First-principles data

## amorphous Hf<sub>0.56</sub>Al<sub>0.24</sub>Y<sub>0.2</sub>O<sub>1.362</sub>N<sub>0.279</sub>
r2SCAN+rVV10 results
remark: a learned potential made the glass
harmonic specific heat at 100 K: 0.132 J/(g K)
harmonic specific heat at 150 K: 0.199 J/(g K)
harmonic specific heat at 200 K: 0.253 J/(g K)
harmonic specific heat at 250 K: 0.295 J/(g K)
harmonic specific heat at room temperature: 0.325 J/(g K)
harmonic specific heat at 400 K: 0.365 J/(g K)

## W<sub>76</sub>La<sub>24</sub> glass (at.%)
r²SCAN results
remark: a learned potential made the glass; the alloy has partly unmixed
harmonic specific heat at 100 K: 0.112 J/(g K)
harmonic specific heat at 150 K: 0.128 J/(g K)
harmonic specific heat at 200 K: 0.135 J/(g K)
harmonic specific heat at 250 K: 0.138 J/(g K)
harmonic specific heat at room temperature: 0.140 J/(g K)
harmonic specific heat at 400 K: 0.142 J/(g K)